Computed values

When an O atom (neighbours Ga at 1.86 Å (which has 4 O), In at 2.07 Å (5 O), In at 2.08 Å (5 O); 3.33 Å from the defect) at an O vacancy holding one H (charge +1; as H on metal; the missing O was bonded to 3 In and 1 Ga; nearest metals In at 2.1 Å, In at 2.4 Å, In at 2.5 Å, Ga at 3.2 Å and Ga at 3.4 Å) in amorphous oxide of In and Ga in the atomic ratio 3:1 is calculated with HSE06 on r2SCAN geometries (remark: such values missed their lab check; a learned potential made the glass; includes a lasting rearrangement of the glass), the quadrupole coupling C_Q of ¹⁷O is 3.92 MHz and the field-gradient asymmetry η is 0.51.
When O at the N position adjacent to a H interstitial defect (O_N–Hᵢ) in AlN (most stable geometry for each charge state) is calculated with r2SCAN (remark: the pair may not be bound; not checked against measurements), the transition level above valence band (+2/0) is 1.81 eV, the pressure coefficient of the transition level's height above the valence band (+2/0) is -9 meV/GPa and the pressure coefficient of the transition level's depth below the conduction band (+2/0) is 52 meV/GPa.
We ran rev-vdW-DF2 on splitting of chemisorbed SiH₂F₂ into adsorbed SiHF₂ and a hydrogen adatom on Si-terminated CoSi₂(111) (remark: the saddle is mainly another motion than the bond's breaking) and found that its Si-H distance in the transition state (breaking bond) is 1.52 Å, its magnitude of the transition state's imaginary frequency (rigid slab) is 73 cm-1, its net Bader charge on the adsorbate in the transition state is -0.02 e and its zero-point correction to the forward barrier is -0.03 eV.
We ran ωB97X-D3(BJ) on gaseous B(OiPr)3⁺ (doublet, rearranged, cation of: triisopropoxyborane) and found that its Hirshfeld charge on the B atom is 0.34 e and its Hirshfeld spin population on the B atom is 0.02.
When an isolated slab with 7 metal-atom layers built from bulk non-polar Pbcn HfO₂ in the (101) orientation (indices based on a 4.9 × 5.7 × 5.2 Å unit cell, bare surfaces) is calculated with HSE06 on r2SCAN+rVV10 geometries (remark: this method missed its lab check; the k-mesh can miss a band edge), the ionisation energy (from the bulk band edge, face with the higher vacuum level) is 7.84 eV and the ionisation energy (from the bulk band edge, face with the lower vacuum level) is 7.51 eV.
We ran scalar-relativistic Hartree-Fock on an isolated pair of neutral Rb and Tl atoms (lowest electronic state found, relative to the separate atoms) (remark: not checked against measurements; lacks spin-orbit coupling, which matters here) and found that its interaction energy (1.8 Å apart) is 15.43 eV, its interaction energy (2 Å apart) is 8.415 eV, its interaction energy (2.2 Å apart) is 4.640 eV, its interaction energy (2.4 Å apart) is 2.551 eV, its interaction energy (2.6 Å apart) is 1.393 eV and its interaction energy (2.8 Å apart) is 0.771 eV.
When an O atom (bonded to 1 In, 1 Ga and 1 Zn; 2.70 Å from the defect) at an O vacancy holding one H (charge +1; as H on metal; the missing O was bonded to 1 In, 1 Ga and 1 Zn; nearest metals In at 2.0 Å, Zn at 2.0 Å, Ga at 3.4 Å, In at 3.6 Å and Zn at 4.1 Å) in a-InGaZnO₄ (low density, 4.75 g/cc) is calculated with r2SCAN (remark: not checked against measurements; a learned potential made the glass; without the cell's charged background, about 0.2 eV higher per unit of positive charge; with the core hole its sign may differ), the initial-state O 1s binding-energy shift (relative to its element's mean in the defect-free film) is 0.00 eV and the initial-state O 1s binding-energy shift (relative to the same atom without the defect) is 0.23 eV.
When the gas-phase ion-pair formation e⁻ + HfF2(NH3) → HfF2⁻ + NH3⁺ + e⁻ is calculated with B2GP-PLYP-D3(BJ)//ωB97X-D3(BJ) (remark: not checked against measurements; the spin-orbit correction may lower a closed shell slightly too much), the thermochemical threshold energy at 0 K is 10.14 eV.
We ran HSE06+rVV10 on r2SCAN+rVV10 geometries on one Ir atom on defective free-standing monolayer 1H-MoS₂ (a single V_S in the upper face) under 4% biaxial tension (remark: not checked against measurements; leaving the opening costs more) and found that its barrier to pass through the sheet from where it lands (from above) is 1.66 eV and its barrier to pass through the sheet from where it lands (from below) is 1.66 eV.
We ran RPBE//rev-vdW-DF2 on the reaction CO2* → CO* + O* on Mo(110) precovered with 5.3 C per nm² (1.12 nm² cell) (remark: the layer has a lower arrangement that the search missed; the surface itself rearranges; any barrier to entering the layer is left out) and found that its energy of the transition state relative to the gas-phase reactant is -0.87 eV.
We ran r2SCAN+rVV10 on the etch step (*CH2)2(*O)SiF + H(g) → (*CH2)(*O)SiHF + *CH2• (H• breaking the Si-C back bond, from the Si side; CH2 in place of two of the site's O neighbours) on α-cristobalite SiO₂(101) with 4.9 single Si-OH groups per nm² (simulation cell with a 1.63 nm² cross-section parallel to the surface) and found that its zero-point correction to the activation barrier (from the adsorbed state) is 0.12 eV, its zero-point correction to the transition-state energy (relative to the separated reactants) is 0.14 eV, its zero-point correction to the adsorption energy before reaction is 0.02 eV and its zero-point correction to the reaction energy (from the separated reactants to the product) is 0.16 eV.
We ran transition-state theory on HSE06-D3(BJ)//r2SCAN+rVV10 on the reaction [C4H7O2]* + MoO2Cl2 → Cl* + [C4H7O2]MoO2Cl at a full inhibitor layer of butanoic acid (bound by nPrCOOH + NH2* → C4H7O2* + NH3; 4.3 per nm²), less one molecule per cell, on amorphous Si₃N₄ with 4.3 NH₂ and 4.3 NH per 100 Å² of surface (1.16 nm² surface unit cell, gas-phase pressure of 10 Pa) (remark: not checked against measurements; an unconfirmed saddle; its edge-sharing tetrahedra may be unusually reactive; one patch of a glass that a learned potential made; the slab has a lower form; with estimated vibrations) and found that its log10 of the rate constant of the reaction from the adsorbed state in s⁻¹ (400 °C) is 0.6.
We ran rev-vdW-DF2 on a cluster of 3 Al atoms on adsorbate-free Si(100) in the p(2×2) buckled-dimer reconstruction (no reaction with the surface) (remark: the same calculation in r2SCAN+rVV10 missed its lab check) and found that its energy of the heaped or upright form less the flat-lying form is 1.87 eV.
We ran transition-state theory on r2SCAN+rVV10 on the reaction Hf(NO3)4 → HfN4O12* (with its ring open) at a full inhibitor layer of acetic acid (bound by AcOH → C2H3O2* + ½ H2; 6.7 per nm²) on bare copper(111) (1.48 nm² surface unit cell, gas-phase pressure of 10 Pa) (remark: not checked against measurements; an unconfirmed saddle; the inhibitors move aside, over an unknown barrier; the product can fall back, so it assumes a further step that takes 1 s; with estimated vibrations) and found that its log10 of the net rate per site in s⁻¹, ignoring competing reactions (150 °C) is -2.1, its log10 of the net rate per site in s⁻¹, ignoring competing reactions (250 °C) is -2.5 and its log10 of the net rate per site in s⁻¹, ignoring competing reactions (350 °C) is -4.2.
When an O atom (bonded to 2 In and 2 Zn; 3.64 Å from the defect) at an O vacancy holding one H (charge +1; as H on metal; the missing O was bonded to 1 In and 3 Zn; nearest metals Zn at 1.8 Å, In at 2.1 Å, Zn at 2.3 Å, Zn at 2.5 Å and Zn at 3.6 Å) in a-In–Ga–Zn–O with cation ratio In:Ga:Zn = 1:1:2 is calculated with r2SCAN (remark: such values missed their lab check; a learned potential made the glass), the quadrupole coupling C_Q of ¹⁷O is -3.47 MHz and the field-gradient asymmetry η is 0.63.
When the reaction CF2O* → CFO* + F* on Rh(111) is calculated with harmonic transition-state theory on rev-vdW-DF2 (remark: this method missed its lab check on barriers; no saddle was found on the path), the log10 of the forward rate constant in s⁻¹ (200 °C) is 12.4, the log10 of the forward rate constant in s⁻¹ (300 °C) is 12.6, the log10 of the forward rate constant in s⁻¹ (400 °C) is 12.9, the log10 of the backward rate constant in s⁻¹ (300 °C, per site at unit coverages) is 7.1 and the log10 of the reaction probability per collision from the gas (300 °C) is -0.2.